DFT results

We ran r²SCAN on the (121) orthorhombic Tm3Pt2Ga9 surface (space group No. 71) and found that its γ_surf is 1.28 J/m^2. When the (130) surface of Cu4BeSi2S7 (space group Cc) is calculated with r²SCAN, the γ_surf is 0.48 J/m^2. We ran r²SCAN+rVV10 on tetragonal CdGaAlSe4 (space group No. 82) and found that its formation energy per atom is -0.84 eV per atom. When CdZnPBr (space group I212121) is calculated with r²SCAN, the r2SCAN-calculated ε_inf is 5.83. When wurtzite BeS (space group P63mc) is calculated with HSE06+D3, the computed smallest direct gap is 6.25 eV, the mass per unit volume is 2.47 g/cm³ and the decomposition energy (negative if stable) is 8 meV per atom. Experiment gives BeS (cubic, F-43m) a density of 2.36 g/cm³ (298 K). We ran r²SCAN+rVV10 on hexagonal NaTa3N4 (space group No. 194) (remark: the magnetic order is undecided) and found that its magnetic moment is 0.00 μB per atom. When hexagonal CuGa (space group No. 187) is calculated with GGA-PBEsol, the mass per unit volume is 8.25 g/cm³, the decomposition energy (negative if stable) is 86 meV per atom and the electronic DOS g(EF) is 0.24 per eV per atom. When tetragonal Ba2Nb2O5N (space group No. 139) is calculated with r²SCAN, the magnetic moment is 0.00 μB per atom.